zirconium niobium manganese germanide (Zr₃Nb₂MnGe₃) (No. 71), (001) face; r2SCAN; electron work function: 3.3 eV
nickel palladium silicide (Ni₇PdSi₈) (No. 2), (11̄0) face, spin-restricted; r2SCAN; electron work function: 4.5 eV
NiRh2Bi6 (P21/c), (102) surface, no spin; r2SCAN; electron work function: 4.4 eV
(100) monoclinic RhBi₂ surface; r2SCAN; electron work function: 4.4 eV